1. HfZrMoZn in P4mm, no. 99, Zr_Zn (q = 0), 32-atom cell: HSE06 average DOS within approximately ±0.4 eV of the Fermi level 0.682 states/eV per atom